Calculated properties

r²SCAN+rVV10 gives a slab model of the antipolar orthorhombic Pbca HfO2 (001) surface (free-standing, 6 cation layers) (indexed on a 10.0 × 5.2 × 5.0 Å cell, clean surfaces, 1 Ti substituting for Hf per 52 Å² cell, dopants in the subsurface cation layer) (remark: not checked against measurements) an energy to dissolve rutile TiO2 in the host and precipitate monoclinic HfO2 of 0.299 eV per Ti and a change in E_vac(dopant side) − E_vac(far side) due to doping of -0.20 eV.